First-principles data

MS2 predicts that a sheet of WSSe (+1.5% biaxial strain in its plane) (remark: doubtful) has an ionization energy of 5.91 eV.